{"formula": "amorphous InGaZnO4 of low density (5.53 g/cm³)", "case": "Zn atom (bonded to 4 O; 3.82 Å from the defect) at an O vacancy (charge +2; the missing O was bonded to 2 In and 1 Ga; nearest metals In at 2.2 Å, Ga at 2.3 Å, In at 2.4 Å, In at 3.3 Å and Ga at 3.6 Å)", "xc": "HSE06 on r2SCAN geometries", "remark": "such values missed their lab check; a learned potential made the glass", "QCC C_Q for Zn-67 [MHz]": 21.0}